Computed values

Within r2SCAN meta-GGA, Pd5ZnAl4 in P4/mmm, #123 is found to have a number of 4d electrons per palladium atom in filled states of 9.4, a DOS-weighted average of E − E_F over occupied Pd 4d states of -3.98 eV, a number of 3d electrons per zinc atom in filled states of 10, a DOS-weighted average of E − E_F over occupied Zn 3d states of -7.59 eV, a number of 3p electrons per aluminum atom in filled states of 2.2 and a DOS-weighted average of E − E_F over occupied Al 3p states of -4.31 eV.
Within r2SCAN meta-GGA, MnAl2 in I41/amd, #141 is found to have a shear modulus μ of 74.1 GPa, a Young's modulus (Y) of 177 GPa, a negative ratio of transverse to axial strain of 0.19, a mass density of 4.27 g/cm³, a B of 95.8 GPa and an A_U of 0.17.
CuAu-ordered copper aluminum disulfide was studied in r2SCAN meta-GGA, where its effective mass of electrons in the (001) plane equals 0.25 mₑ and its m_e*[001] equals 0.35 mₑ. Measurements on CuAlS2 (I-42d) find an electron mass of 0.12 m_e (single crystal, exciton reflectivity analysis).
Y3NiIn3Si2 in P-62m, #189 was studied in r2SCAN meta-GGA, where its absorption cross section per unit volume of a small sphere in water from 400 to 700 nm equals 11 μm²/μm³ and its absorption cross section per unit volume of a small sphere in water from 700 to 1350 nm equals 4.5 μm²/μm³.